| Compound | Space group | Case | Theory | Result |
|---|---|---|---|---|
| La6GeSb2Se3 | C2/m | - | r2SCAN+rVV10 | reflectance at 450 nm 32 %; reflectance at 550 nm 31 %; reflectance at 633 nm 29 %; reflectance at 650 nm 29 % |
| Sc-Pt-Al compound ScPtAl | Pnma | - | r2SCAN | spectral extent of optical hyperbolicity 0.00 eV; average interband ε₂ between 800 and 2500 nm 38 |
| Cu5Si2Te7 | C2 | - | r2SCAN+rVV10 | Cu 3d electron count per atom (filled states) 9.8; centroid of the occupied Cu 3d PDOS (EF = 0) -2.49 eV; Si 3p electron count per atom (filled states) 2.5; Te 5s electron count per atom (filled states) 1.8; centroid of the occupied Te 5s PDOS (EF = 0) -11.74 eV; Te 5p electron count per atom (filled states) 4.5 |
| hafnium titanium palladium antimonide Hf2TiPd4Sb4 | I-42m | - | r2SCAN | electron DOS effective mass 2.2 m_0; NC (300 K) 8.2e+19 cm^-3; energy distance from the lowest conduction band to the next 0.00 eV; hole effective mass 0.57 m_0; hole DOS effective mass 1.8 m_0; effective density of states in the valence band at room temperature 5.8e+19 cm^-3 |
| Gd-Pt-Sn compound GdPt2Sn | P63/mmc | - | r2SCAN | density of states at the Fermi energy 0.45 per eV per atom |
| thallium zinc nickel fluoride Tl2ZnNiF6 | P4/mmm | - | r2SCAN+U | atomic volume 13.8 Å3/atom |
| Y6CrBi2 | P-62m | - | r2SCAN+rVV10 | Y 4d contribution to N(EF) in states per eV per Y atom 0.63; Cr 3d contribution to N(EF) in states per eV per Cr atom 0.32; Bi 6s contribution to N(EF) in states per eV per Bi atom 0.005; Bi 6p contribution to N(EF) in states per eV per Bi atom 0.060 |
| calcium silver phosphide Ca2AgP | P21/m | - | r2SCAN shifted to the HSE06 gap | calculated energy difference ΔE (absorption onset minus band gap) 0.43 eV; threshold energy for direct absorption of 10 per micrometer 1.04 eV; α_dir(589 nm) 40 per μm; maximum theoretical PV efficiency for a 0.5-micrometer-thick absorber (direct absorption only) 6.9 % |
| K2S2O5 | P21/m | - | r2SCAN | pressure derivative of the band gap 33.0 meV/GPa; calculated V(dE_g/dV) -0.69 eV; calculated logarithmic volume derivative of the minimum direct bandgap -0.95 eV; bulk modulus 21.0 GPa |
| bismuth tin selenide BiSn5Se7 | Cmcm | - | r2SCAN+rVV10 | atomic volume 26.9 Å3/atom |
| Nb-Pt-Zn compound Nb2Pt9Zn | P4/mmm | - | r2SCAN | wavelength of the dip in R(λ) 690 nm; R_min at the reflectivity dip 58 % |
| Sc-Nb-Al compound ScNbAl2 | P4/mmm | - | r2SCAN | magnitude of e²qQ/h at the Nb site 35.2 MHz; highest pure quadrupole resonance frequency of niobium 5.87 MHz; principal EFG component Vzz at the Al site -2.43 ×10²¹ V/m²; ηQ(Al) 0.14; magnitude of e²qQ/h at the Al site 8.60 MHz; highest pure quadrupole resonance frequency of aluminum 2.57 MHz |
| Zr-In-Sn compound Zr5InSn3 | P63/mcm | - | r2SCAN | average Zr Bader charge 1.09 e; average In Bader charge -0.94 e; average Sn Bader charge -1.51 e |
| KAu2UI8 | P-1 | - | r2SCAN+rVV10 | average K Bader charge 0.83 e; average Au Bader charge -0.02 e; average U Bader charge 1.95 e; average I Bader charge -0.34 e |
| V-Mo-Ir compound VMo4Ir5 | P4/mmm | Mössbauer hyperfine parameters of 193Ir | r2SCAN | average Mössbauer isomer shift (IS) referenced to iridium metal 1.08 mm/s |
| Sc-V-Ni compound Sc3VNi12 | P4/mmm | - | r2SCAN | density of states at the Fermi energy 0.46 per eV per atom |
| Ca(SH)Cl | C2/m | - | r2SCAN+rVV10 | nearest-neighbour H–S distance 1.34 Å; nearest-neighbour Ca–Cl distance 2.74 Å |
| CaMg14TiO16 | P4/mmm | - | r2SCAN+U | hole effective mass along [001] 19 m_0 |
| radium cerium oxide Ra2Ce2O5 | Pbam | - | r2SCAN+U | E_form -3.25 eV per atom |
| bismuth indium chromium oxide BiIn2CrO6 | R3 | - | r2SCAN+U | pressure derivative of the band gap 8.7 meV/GPa; calculated V(dE_g/dV) -1.42 eV; normalized volume derivative of the magnetic moment, (V/M)(dM/dV) 0.18; bulk modulus 164 GPa |
| Pt3RhTe8 | C2/m | - | r2SCAN+rVV10 | interband contribution to ε2 at 3 eV 12; interband contribution to ε2 at 5 eV 6.2 |
| Ni-Au-Bi compound NiAuBi3 | C2/m | - | r2SCAN | real part of the relative permittivity at 633 nm -4.2; ε2 at 633 nm 30 |
| zinc manganese oxide ZnMn11O16 | C222 | - | r2SCAN+U | E_hull 0.0 meV/atom; density 4.90 g/cm³ |
| Y-Ta-Pd compound YTa2Pd9 | P4/mmm | - | r2SCAN | density of states at the Fermi energy 0.83 per eV per atom |